Simulation summary

r2SCAN + SOC run on Zn3TeO6 in P21/c finished: valence-band spin splitting Δv = 0.00 meV, linear spin-splitting coefficient for holes = 0.00 eV Å, energy separation of the spin-split conduction bands = 0.00 meV, spin-splitting parameter α of the conduction band = 0.00 eV Å
r2SCAN + SOC run on Cs₂B₁₂Cl₁₂ in Fm3̄, no. 202 finished: valence-band spin splitting Δv = 0.00 meV, linear spin-splitting coefficient for holes = 0.00 eV Å, energy separation of the spin-split conduction bands = 0.00 meV, spin-splitting parameter α of the conduction band = 0.00 eV Å
r2SCAN + SOC run on AgGaSnTe₄ in I4̄, no. 82 finished: valence-band spin splitting Δv = 0.00 meV, linear spin-splitting coefficient for holes = 0.19 eV Å, energy separation of the spin-split conduction bands = 0.00 meV, spin-splitting parameter α of the conduction band = 0.13 eV Å
r2SCAN + SOC run on LiCaBi in P6̄2m, no. 189 finished: valence-band spin splitting Δv = 0.00 meV, energy separation of the spin-split conduction bands = 0.00 meV
r2SCAN + SOC run on C22H10F6 in P21/c finished: valence-band spin splitting Δv = 0.00 meV, linear spin-splitting coefficient for holes = 0.00 eV Å, energy separation of the spin-split conduction bands = 0.00 meV, spin-splitting parameter α of the conduction band = 0.00 eV Å
r2SCAN + SOC run on Zn2TaN3 in Cmc21 finished: valence-band spin splitting Δv = 24 meV, energy separation of the spin-split conduction bands = 2 meV, spin-splitting parameter α of the conduction band = 0.09 eV Å
r2SCAN + SOC run on Sr₂CdCl₆ in P2₁/c, no. 14 finished: valence-band spin splitting Δv = 0.00 meV, linear spin-splitting coefficient for holes = 0.00 eV Å, energy separation of the spin-split conduction bands = 0.00 meV, spin-splitting parameter α of the conduction band = 0.00 eV Å
r2SCAN + SOC run on C₂₀H₂₀AgF₆N₄P in I4̄, no. 82 finished: valence-band spin splitting Δv = 1 meV, energy separation of the spin-split conduction bands = 0.00 meV
r2SCAN + SOC run on CsBa(CO₃)F in P6̄m2, no. 187 finished: valence-band spin splitting Δv = 0.00 meV, energy separation of the spin-split conduction bands = 0.00 meV
r2SCAN + SOC run on Li₁₄P₂O₃N₆ in P3̄, no. 147 finished: valence-band spin splitting Δv = 0.00 meV, linear spin-splitting coefficient for holes = 0.00 eV Å, energy separation of the spin-split conduction bands = 0.00 meV, spin-splitting parameter α of the conduction band = 0.00 eV Å
r2SCAN + SOC run on NaBiH₂F₈ in P1̄, no. 2 finished: valence-band spin splitting Δv = 0.00 meV, linear spin-splitting coefficient for holes = 0.00 eV Å, energy separation of the spin-split conduction bands = 0.00 meV, spin-splitting parameter α of the conduction band = 0.00 eV Å
r2SCAN + SOC run on C₂₄H₂₆O₆S₂ in P1̄, no. 2 finished: valence-band spin splitting Δv = 0.00 meV, linear spin-splitting coefficient for holes = 0.00 eV Å, energy separation of the spin-split conduction bands = 0.00 meV, spin-splitting parameter α of the conduction band = 0.00 eV Å
r2SCAN + SOC run on C₂₄H₁₆F₄N₂O₄ in P1̄, no. 2 finished: valence-band spin splitting Δv = 0.00 meV, linear spin-splitting coefficient for holes = 0.00 eV Å, energy separation of the spin-split conduction bands = 0.00 meV, spin-splitting parameter α of the conduction band = 0.00 eV Å
r2SCAN + SOC run on AgCuAl2Se4 in I-42m finished: valence-band spin splitting Δv = 0.00 meV, energy separation of the spin-split conduction bands = 0.00 meV, spin-splitting parameter α of the conduction band = 0.09 eV Å
r2SCAN + SOC run on Ca₄PbS₅ in C2/m, no. 12 finished: valence-band spin splitting Δv = 0.00 meV, linear spin-splitting coefficient for holes = 0.00 eV Å, energy separation of the spin-split conduction bands = 0.00 meV, spin-splitting parameter α of the conduction band = 0.00 eV Å
r2SCAN + SOC run on C₆H₈N₁₀O₁₀ in P1̄, no. 2 finished: valence-band spin splitting Δv = 0.00 meV, linear spin-splitting coefficient for holes = 0.00 eV Å, energy separation of the spin-split conduction bands = 0.00 meV, spin-splitting parameter α of the conduction band = 0.00 eV Å
r2SCAN + SOC run on ReSbO₆ in P2₁/m, no. 11 finished: valence-band spin splitting Δv = 0.00 meV, linear spin-splitting coefficient for holes = 0.00 eV Å, energy separation of the spin-split conduction bands = 0.00 meV, spin-splitting parameter α of the conduction band = 0.00 eV Å
r2SCAN + SOC run on C₂₄H₃₂Lu₂O₂₂ in P1̄, no. 2 finished: valence-band spin splitting Δv = 0.00 meV, linear spin-splitting coefficient for holes = 0.00 eV Å, energy separation of the spin-split conduction bands = 0.00 meV, spin-splitting parameter α of the conduction band = 0.00 eV Å
r2SCAN + SOC run on CsYSnCl6 in P312 finished: valence-band spin splitting Δv = 15 meV, energy separation of the spin-split conduction bands = 300 meV
r2SCAN + SOC run on C₃H₄N₉O₃Rb in P1̄, no. 2 finished: valence-band spin splitting Δv = 0.00 meV, linear spin-splitting coefficient for holes = 0.00 eV Å, energy separation of the spin-split conduction bands = 0.00 meV, spin-splitting parameter α of the conduction band = 0.00 eV Å
r2SCAN + SOC run on K(HF)(H₂PO₄) in P2₁/c, no. 14 finished: valence-band spin splitting Δv = 0.00 meV, linear spin-splitting coefficient for holes = 0.00 eV Å, energy separation of the spin-split conduction bands = 0.00 meV, spin-splitting parameter α of the conduction band = 0.00 eV Å
r2SCAN + SOC run on Fr2AgBiF6 in Fm-3m finished: valence-band spin splitting Δv = 0.00 meV, linear spin-splitting coefficient for holes = 0.00 eV Å, energy separation of the spin-split conduction bands = 0.00 meV, spin-splitting parameter α of the conduction band = 0.00 eV Å
r2SCAN + SOC run on Cs2Mo4O13 in P-1 finished: valence-band spin splitting Δv = 0.00 meV, linear spin-splitting coefficient for holes = 0.00 eV Å, energy separation of the spin-split conduction bands = 0.00 meV, spin-splitting parameter α of the conduction band = 0.00 eV Å
r2SCAN + SOC run on MoO(AsF6)F3 in P21/c finished: valence-band spin splitting Δv = 0.00 meV, linear spin-splitting coefficient for holes = 0.00 eV Å, energy separation of the spin-split conduction bands = 0.00 meV, spin-splitting parameter α of the conduction band = 0.00 eV Å
r2SCAN + SOC run on Rb₂Ag₂MgBr₆ in C2/m, no. 12 finished: valence-band spin splitting Δv = 0.00 meV, linear spin-splitting coefficient for holes = 0.00 eV Å, energy separation of the spin-split conduction bands = 0.00 meV, spin-splitting parameter α of the conduction band = 0.00 eV Å
r2SCAN + SOC run on Ba₇Ti₂Ta₄O₂₁ in R3̄m, no. 166 finished: valence-band spin splitting Δv = 0.00 meV, linear spin-splitting coefficient for holes = 0.00 eV Å, energy separation of the spin-split conduction bands = 0.00 meV, spin-splitting parameter α of the conduction band = 0.00 eV Å
r2SCAN + SOC run on C₂₀H₁₈FeO in P2₁, no. 4 finished: valence-band spin splitting Δv = 6 meV, energy separation of the spin-split conduction bands = 0.00 meV
r2SCAN + SOC run on SnP₂S₆ in R3, no. 146 finished: valence-band spin splitting Δv = 6 meV, energy separation of the spin-split conduction bands = 0.00 meV
r2SCAN + SOC run on ScOCl in Pmmn, no. 59 finished: valence-band spin splitting Δv = 0.00 meV, linear spin-splitting coefficient for holes = 0.00 eV Å, energy separation of the spin-split conduction bands = 0.00 meV, spin-splitting parameter α of the conduction band = 0.00 eV Å
r2SCAN + SOC run on C10H10FNO3S in P-1 finished: valence-band spin splitting Δv = 0.00 meV, linear spin-splitting coefficient for holes = 0.00 eV Å, energy separation of the spin-split conduction bands = 0.00 meV, spin-splitting parameter α of the conduction band = 0.00 eV Å
r2SCAN + SOC run on SrBi4Si3O13 in P63 finished: valence-band spin splitting Δv = 13 meV, energy separation of the spin-split conduction bands = 140 meV, spin-splitting parameter α of the conduction band = 0.57 eV Å
r2SCAN + SOC run on KBa4Sb3O in I4/mcm finished: valence-band spin splitting Δv = 0.00 meV, linear spin-splitting coefficient for holes = 0.00 eV Å, energy separation of the spin-split conduction bands = 0.00 meV, spin-splitting parameter α of the conduction band = 0.00 eV Å